Formula & Symmetry & Case & Theory & Result \\
\hline
Al2NiSc & Cmcm, No. 63 & - & rVV10 & N(E) within ~0.4 eV of EF 0.460 states/eV per atom \\
Al10MoW & P321, No. 150 & superlattice with a 2 + 2 repeat & r²SCAN & N(E) within ~0.4 eV of EF 0.177 states/eV per atom \\
Mo2Ta & Fd-3m, No. 227 & - & GGA-PBEsol & N(E) within ~0.4 eV of EF 0.969 states/eV per atom \\
In2Te & C2/m, No. 12 & - & HSE & N(E) within ~0.4 eV of EF 0.309 states/eV per atom \\
alpha-Cr2Ti & - & - & r2SCAN+rVV10 & N(E) within ~0.4 eV of EF 0.575 states/eV per atom \\
GePtSiSnSr & P4mm, No. 99 & superlattice with a 1 + 1 repeat & HLE17 & N(E) within ~0.4 eV of EF 0.314 states/eV per atom \\
Hf8MoV & P2/m, No. 10 & superlattice with a 1 + 1 repeat & r²SCAN & N(E) within ~0.4 eV of EF 0.888 states/eV per atom; spin polarisation in the vicinity of the Fermi level -4.39 %; largest on-site spin moment 2.103 Bohr magnetons \\
AgAu2Bi2In & P-4m2, No. 115 & - & PBEsol+D3 & N(E) within ~0.4 eV of EF 0.370 states/eV per atom \\